DFT results

| Crystal | Space group | System | Functional | Remark | Result | experiment |
|---|---|---|---|---|---|---|
| ordered MgGeS<sub>1.5</sub>Se<sub>0.5</sub> | #166 | - | r²SCAN | - | density ρ 3.947 g/cm^3; mean nearest-neighbour distance 2.670 Å; length of lattice vector a 3.796 Å; lattice parameter c 37.32 Å; mean bond length between the Ge site and its 6 nearest neighbours 2.741 Å | - |
| Ni<sub>9</sub>AuBi<sub>2</sub> | #123 | - | LDA | - | near-Fermi-level density of states (DOS, window half-width ≈ 0.4 eV) 1.353 states/eV per atom; largest atomic spin magnetic moment 0.000 μB | - |
| HfSn<sub>4</sub>S<sub>8</sub>Se<sub>2</sub> | #12 | +1.5% (001) biaxial strain | r2SCAN+D3(BJ) | - | elastic strain energy 2.487 meV atom⁻¹; average in-plane stress (tensile positive) 1.130 GPa | - |
| C<sub>8</sub>H<sub>14</sub>O<sub>4</sub> | #1 | +1% (010) biaxial strain | HSE06+D3(BJ) | doubtful | conduction-band effective mass 5.58 mₑ | - |
| Cs<sub>2</sub>SnCl<sub>5</sub>Br | #107 | keeping the Cs<sub>2</sub>GeCl<sub>5</sub>Br lattice | HSE06 | - | calculated min. direct gap 3.682 eV | - |
| MnAg<sub>2</sub>Sn | #225 | - | PBEsol | - | total magnetic moment per atom 1.0 Bohr magnetons per atom | - |
| Hf2Ti2NbN5 | R-3m | +2.4% biaxial strain in the (0001) plane, other dimensions held | GAM | - | near-Fermi-level density of states (DOS, window half-width ≈ 0.2 eV) 0.402 states/eV per atom | - |
| AuAgBr5 | C2/m | +1.6% biaxial strain in the (100) plane | HSE06+D3(BJ) | doubtful: the k-mesh, or the interpolation on it, may be too coarse | near-Fermi-level density of states (DOS, window half-width ≈ 0.2 eV) 0.076 states/eV per atom | - |
| ZrFeSi | #129 | - | PBEsol | - | E<sub>form</sub> -0.8 eV atom⁻¹ | - |
| ordered Mg<sub>0.5</sub>Cd<sub>0.5</sub>SiAs<sub>2</sub> | #82 | - | MACE-MPA-0 (machine-learned potential) | without LO-TO splitting | top zone-centre optical mode 355 1/cm | - |
| Ge<sub>13</sub>C | #119 | - | PET-OMat-S (machine-learned potential) | - | lowest zone-centre optic mode frequency (negative when imaginary) 47.69 1/cm | - |
| IrNi<sub>5</sub> | #189 | -1.5% (0001) biaxial strain | MACE-MPA-0 (machine-learned potential) | - | average volume per atom 11 Å³ per atom | - |
| WGe<sub>2</sub> | #139 | - | PBEsol | - | average volume per atom 15 Å³ per atom | - |
| Hf<sub>2</sub>Ta<sub>3</sub>As<sub>4</sub> | #8 | - | PET-MAD-S 1.6 (machine-learned potential) | - | B<sub>0</sub> 107 GPa | - |
| InSiO | #166 | - | HSE06 | doubtful: it includes the strain energy of another functional's geometry | E<sub>form</sub> -0.6 eV atom⁻¹ | - |
| LiCrS<sub>2</sub> | #12 | under an applied pressure of 3 GPa | PBEsol | - | largest atomic spin magnetic moment 2.485 μB | LiCrS2 (P-3m1) at ambient pressure: ordered moment = 2.26 μB (for Cr, powder neutron diffraction) |
| B1 MgS | - | - | RPA@r2SCAN | - | E<sub>form</sub> -1.8 eV atom⁻¹ | formation enthalpy = -346 kJ/mol (298.15 K) |
| UFe4C4 | #87 | - | optB88-vdW | - | total magnetic moment per atom 0.4 Bohr magnetons per atom | - |
| Cu3Au-type HfPt<sub>3</sub> | - | - | MACE-MPA-0 (machine-learned potential) | - | polycrystalline longitudinal sound velocity 4.522 km s⁻¹; polycrystalline shear wave velocity 2.360 km s⁻¹; elastic-constant Debye temperature T<sub>D</sub> 310.0 K | - |
| TiRuPd<sub>2</sub>Si<sub>5</sub> | #156 | - | PBEsol | - | average volume per atom 16 Å³ per atom | - |
| La6AsP4Bi | C2/m | - | MACE-MPA-0 (machine-learned potential) | - | lowest zone-centre optic mode frequency (negative when imaginary) 64.55 1/cm | - |
| Ca2TaCo4Si3 | P-4m2 | on the lattice of Ca2TaIr4Si3 | r²SCAN | - | mean nearest-neighbour distance 2.561 Å; mean first-shell distance ⟨R⟩ for the Co site 2.439 Å | - |
| Na4SnP2 | R-3m | - | r2SCAN+rVV10 | doubtful: it includes the strain energy of another functional's geometry | E<sub>form</sub> -0.3 eV atom⁻¹ | - |
| AuCl<sub>3</sub> | #14 | +1% (001) biaxial strain | rev-vdW-DF2 | - | conduction-band effective mass 1.77 mₑ | - |
| CaFeSi<sub>2</sub> | #63 | under an applied pressure of 7.5 GPa | mTASK | - | total magnetic moment per atom 0.0 Bohr magnetons per atom | - |
| PuZn2 | Fd-3m | - | PBEsol+SOC | - | near-Fermi-level density of states (DOS, window half-width ≈ 0.2 eV) 1.736 states/eV per atom; largest atomic spin magnetic moment 4.757 μB; largest single-atom μ<sub>orb</sub> (magnitude) 2.096 μB | - |
| iron(II) molybdate (FeMoO4) | Cmcm | - | r²SCAN | - | E<sub>form</sub> -1.9 eV atom⁻¹ | FeMoO4 (phase not stated): formation enthalpy = -1075 kJ/mol (298 K) |
| CuTi<sub>2</sub>Te<sub>4</sub> | #12 | - | PET-OMat-S (machine-learned potential) | - | E<sub>form</sub> -0.5 eV atom⁻¹ | - |
| Hf<sub>4</sub>N<sub>3</sub> | #12 | -3% biaxial strain in (001), no Poisson relaxation | PBEsol | - | near-Fermi-level density of states (DOS, window half-width ≈ 0.2 eV) 0.315 states/eV per atom; elastic strain energy 42.67 meV atom⁻¹; average in-plane stress (tensile positive) -18.89 GPa | - |
| Hf<sub>3</sub>Cr<sub>2</sub>C<sub>2</sub>N<sub>3</sub> | #107 | - | HSE06 | - | largest atomic spin magnetic moment 3.026 μB | - |
| Cu<sub>3</sub>In<sub>2</sub> | #12 | - | BEEF-vdW | doubtful: it includes the strain energy of another functional's geometry | ΔE relative to P-3m1 32.11 meV atom⁻¹ | - |
| FeCoSi | #62 | - | N12 | - | near-Fermi-level density of states (DOS, window half-width ≈ 0.4 eV) 1.228 states/eV per atom; spin polarisation of the electronic states near the Fermi level -16.90 %; largest atomic spin magnetic moment 0.646 μB | - |